DFT-r2SCAN gives C on Si's site with added H near the interface of SiO2 on the polar faces of 4H-SiC (6.4 Å into the 4H-SiC from interface 2, the C face, (000-1), of 4H-SiC against SiO2) (remark: one site in one model; the passivant doesn't stay bonded at the defect; not checked against measurements) an Eb (positive = bound) vs. H_i at 7.0 Å depth in 4H-SiC, EF = E_VBM of 4H-SiC of 1.52 eV and a binding energy of H (positive for bound) referenced to the H interstitial 7.0 Å deep in 4H-SiC, EF at midgap of 4H-SiC of 1.69 eV.